Formula; Symmetry; System; Theory; Remark; Energy of substitution [eV]
Rb2MnF5; P4/mmm; Co_Mn defect, 1 in every 4 substituted; DFT (r2SCAN); doubtful: the run may have ended in a false, metastable or unconverged electronic or spin state; 2.94